Within r²SCAN, a neutral S-on-Zr antisite in a sheet of ZrS2 (under -0.75% of biaxial strain in its plane, 36-atom cell, S-rich) (remark: doubtful: it includes the strain energy of another functional's geometry) is found to have a formation energy of 1.67 eV. A neutral O vacancy in CdO (F-43m) (32-atom cell, O-rich) was studied in GGA-PBE (remark: doubtful), where its formation energy equals 2.29 eV.